Within PBEsol+DMFT, tetragonal PdIr₇Si₄ (I4̄2m) is found to have a maximum PM-phase persistent d-shell moment of 0.024 μ_B, a largest instantaneous d-shell magnetic moment of 0.787 μ_B and a ratio of the quasiparticle effective mass to the band mass of 1.002.